Calculated properties

When C on N's site next to a vacancy of N in h-BN in P63/mmc (at the measured lattice, charge +1, spin 1/2, about Cs symmetry, nucleus: B with 1 N at 1.41 Å and 1 C at 1.51 Å, 1.51 Å from the atom with the most spin) is calculated with PBEsol on HSE06 geometries, the isotropic ¹¹B hyperfine coupling constant is -16.0 MHz, the b(¹¹B) (A∥ = a + 2b) is -2.68 MHz, the e²qQ/h for ¹¹B is -3.75 MHz and the atomic spin population (Voronoi partitioning) is 0.060 electrons.